Simulation summary

- HgI4Zn (P-4m2): r2SCAN hole mass in the heaviest direction 2.08 mₑ, holes' distance to the next band at their edge 0.00 eV, electrons' least distance to the next band, among the states near their edge 1.20 eV, holes' least distance to the next band, among the states near their edge 0.00 eV, distance from the electrons' edge to the other spin's 0.00 eV, distance from the holes' edge to the other spin's 0.00 eV
- RbBeP (P63/mmc): r2SCAN+rVV10 density 3.13 g/cm³, energy above competing phases 77 meV/atom, cohesive energy 3.27 eV/atom
- CoErSi2 (Cmcm): PBEsol energy to lift an f electron into the empty bands, in the Hubbard-I limit 4.6 eV
- Al2Ca2Hg (I4/mmm): PBEsol volume 25.9 Å³ per atom